Calculated properties

1. EuThF6 (P-6m2, No. 187), U: 5, valence: 2: r²SCAN+U, with Eu²⁺ and U = 5 eV uppermost filled 4f level position calculated with r2SCAN + Hubbard U 4.6 eV, bottom of the unoccupied 4f states (r2SCAN+U) 15.4 eV
2. Ba3La2Gd2O9 (R3, No. 146), U: 5, valence: 3: r²SCAN+U, with Gd³⁺ and U = 5 eV uppermost filled 4f level position calculated with r2SCAN + Hubbard U -4.5 eV, bottom of the unoccupied 4f states (r2SCAN+U) 7.1 eV